First-principles data

Compound & Space group & Theory & Logarithmic derivative of the magnetic moment with respect to volume & B [GPa] \\
\hline
Au1 Ce1 In1 & P6̄2m & r2SCAN & 0.23 & 77.8 \\